crystal & space group & method & remark & result \\
\hline
Ge3SiO8 & P2/m, No. 10 & PBEsol & - & mean distance from Ge to its 6 nearest neighbours 1.892 Å \\
SnHfGeSiO8 & Pmmm & PBE & doubtful: the cells may differ in a second way, such as a distortion that only some of them made, so their differences needn't come from the stated change & mean distance from Ge to its 6 nearest neighbours 1.975 Å; mean distance from Hf to its 6 nearest neighbours 2.034 Å \\
Hf3Ge3N4O6 & Amm2, No. 38 & PBEsol & - & mean distance from Ge to its 6 nearest neighbours 2.023 Å \\
Pd2Pt2Si3Ge & Pm, No. 6 & PBEsol & - & mean distance from Ge to its 6 nearest neighbours 2.558 Å; mean distance from Si to its 6 nearest neighbours 2.513 Å \\